DFT results

When a short-circuited Rh(110)/wurtzite AlN(0001)/Rh(110) capacitor (MFM stack with abrupt interfaces, single-domain FE of 8 cation layers, FCC rhodium strained to the FE lattice, first layer at the contact with P directed away from the metal) is calculated with r²SCAN+rVV10 (remark: not checked against measurements), the density of states at the Fermi level in cation plane 1 is 0.016 per eV per cation, the density of states at the Fermi level in cation plane 2 is 0.0014 per eV per cation, the density of states at the Fermi level in cation plane 3 is 0.00017 per eV per cation, the density of states at the Fermi level in cation plane 4 is 2.6e-05 per eV per cation, the density of states at the Fermi level in cation plane 5 is 6e-05 per eV per cation and the density of states at the Fermi level in cation plane 6 is 0.00045 per eV per cation.
We ran r²SCAN-D4//ωB97X-D3(BJ) on the gas-phase ion-pair formation e⁻ + BHEt → BH⁻ + C2H5⁺ + e⁻ (remark: not checked against measurements) and found that its thermochemical threshold energy at 0 K is 11.49 eV.
When the reaction RuO4 → RuO4* (in which the surface's N-Si bond parts) on a-Si3N4 surface at coverages of 4.3 nm⁻² for F and 4.3 nm⁻² for NH (simulation cell cross-section 1.16 nm²) is calculated with optB88-vdW//r²SCAN+rVV10 (remark: not checked against measurements; its edge-sharing tetrahedra may be unusually reactive; one patch of a glass that a learned potential made; the slab has a lower form), the reaction energy (from the separated reactants to the adsorbed products) is -0.22 eV.
When the complex of an interstitial B atom and a substitutional F_Cu defect in Cu (copper) (Fm-3m) (supercell with 108 lattice sites) is calculated with RPBE on rescaled r²SCAN geometries (remark: not checked against measurements; the lone B has another site of nearly the same energy; the interaction reaches far, so further shells and periodic images may matter; only an order of magnitude, with no vibrational entropy), the log10 of the equilibrium pairing constant (the pairs' concentration over the product of the lone atoms', all per host atom, in dilute solution at 100 °C) is 10.6 and the log10 of the equilibrium pairing constant (the pairs' concentration over the product of the lone atoms', all per host atom, in dilute solution at 400 °C) is 5.6.
When an In atom (bonded to 5 O at 2.05 to 2.29 Å) in amorphous In-Ga-Zn-O (In:Ga:Zn = 5:1:3) (non-defective cell, melt-quench realization 2) is calculated with LAK on r²SCAN geometries (remark: such values missed their lab check, which had only other elements; a learned potential made the glass), the quadrupole coupling C_Q of ¹¹⁵In is -276 MHz.
When an adlayer of CH3C on Si-terminated tetragonal MoSi2(112) (1.24 nm² cell) is calculated with optB88-vdW//rev-vdW-DF2 (remark: not checked against measurements; the surface itself rearranges), the mean formation energy per adsorbate (4.8 per nm², against CH4(g) and H2(g)) is 1.49 eV, the mean formation energy per adsorbate (5.6 per nm², against CH4(g) and H2(g)) is 1.57 eV, the mean formation energy per adsorbate (6.5 per nm², against CH4(g) and H2(g)) is 1.65 eV, the mean formation energy per adsorbate (7.3 per nm², against CH4(g) and H2(g)) is 1.73 eV and the mean formation energy per adsorbate (8.9 per nm², against CH4(g) and H2(g)) is 2.01 eV.
We ran transition-state theory on ωB97M-V//r²SCAN+rVV10 on (cyclopentadienyl)tris(dimethylamido)hafnium adsorbed on a full inhibitor layer of bis(dimethylamino)dimethylsilane (bound by SiMe2(NMe2)2 + H* → SiC4H12N* + C2H7N; 1.7 per nm²), less one molecule per cell, on a-HfO2 slab with 6.7 surface OH per nm² (A = 1.19 nm², P = 10 Pa) (remark: not checked against measurements; one patch of a glass that a learned potential made; with estimated vibrations) and found that its log10 of the equilibrium fractional coverage by the intact molecule, ignoring reactions (250 °C) is -0.9.
When Ti-substituted Hf0.5Zr0.5O2 with the tetragonal P42/nmc structure and an Ti cation fraction of 6.25% (σ = 0, single SQS configuration, Hf15Zr15Ti2O64) is calculated with DFT-LDA (remark: the same calculation in r2SCAN+rVV10 missed its lab check), the energy relative to the polar Pca21 phase is 34.5 meV per formula unit.